First-principles data

Experimentally, B2O3 (phase not stated) has a mean surface energy of 0.096 J/m² (solid). The (310) surface of β-B2O3 [Cmc21] was studied in r2SCAN, where its surface energy equals 0.82 J/m².
a (111)-oriented L12 TaIr₃ surface was studied in r2SCAN, where its surface energy equals 2.92 J/m².
Fe₇Ga [I4/mmm] was studied in r2SCAN, where its density equals 8.07 g/cm³, its energy above competing phases equals 3 meV/atom, its cohesive energy equals 4.50 eV/atom and its states at Fermi level equals 0.52 per eV per atom.
Within the RPA on formation and cohesion (on r²SCAN's orbitals), MgIn [P4/mmm] (remark: from fcc In) is found to have a formation energy by the RPA of -0.104 eV per atom.